Q: What does r2SCAN+rVV10 give for Cl-covered buckled-dimer Si0.5Ge0.5(100)-p(2×2) (1.6 Cl per nm², starting from the bare surface) (simulation cell with a 1.23 nm² cross-section parallel to the surface) (remark: one random arrangement of the alloy)?
A: The avg. Bader partial charge prior to modification, surface Si binding 1 added Cl is -0.06 e, the Q_Bader (mean, after modification) of surface Si bonded to 1 added Cl is 0.73 e, the ⟨d⟩ before modification (intact back bonds to Ge and Si, surface Si receiving 1 added Cl) is 2.379 Å and the modified-surface average length of uncleaved back bonds to germanium and silicon, for surface silicon bound to 1 of the introduced chlorine atoms is 2.414 Å.

Q: What does r2SCAN+rVV10 give for the (0001) surface of GaN, three quarters of its topmost gallium atoms capped by NH2 and the remainder by NH3, after exchanging 5.7 NH2 per square nanometer for bromine (simulation cell with a 1.05 nm² cross-section parallel to the surface) (remark: a rebuilt layer, which a real surface needn't reach; the polar slab has an unscreened field)?
A: The mean net Bader charge before modification, lifted surface Ga atoms bonded to 1 added Br atoms is 1.67 e and the mean net Bader charge after modification, lifted surface Ga atoms bonded to 1 added Br atoms is 1.66 e.